[r²SCAN + Landauer transport] Σ51 (117)[1-10] symmetric tilt grain boundary in rock-salt TiC (remark: this method missed its lab check on pure metals' clean boundaries): specific resistance (resistance × area) = 12.0 fΩ m², mean electron reflectivity = 78.7 %, area-normalised Landauer conductance, G/A = 0.06583 ×10¹⁵ S/m²